Computed values

With MACE-MPA-0 (machine-learned potential), we obtain for Ca2TiTaO6 [I4/m] a lowest optical phonon at the zone centre (negative if imaginary) of -127.1 cm⁻¹. Calculations on 2H-WSe2 with vdW-DF-cx yield a lowest optical phonon at the zone centre (negative if imaginary) of 24.14 cm⁻¹.